Calculated properties

Calculations on AsGeHgP (space group Cc) with DFT (LDA) yield a heat of formation of 0.03 eV/atom. Calculations on Hf2RhZn (space group P4/mmm) with hybrid DFT (HSE06) (remark: doubtful: it includes the strain energy of another functional's geometry) yield a heat of formation of -0.58 eV/atom. With r2SCAN+D3(BJ), we obtain for a 2D sheet of Te3Zr (space group P2_1/m) (number of layers: 1) a heat of formation of -0.76 eV/atom. Calculations on IrNi5Zn4 (space group P4/mmm) with TM (remark: doubtful: it includes the strain energy of another functional's geometry) yield a heat of formation of -0.21 eV/atom.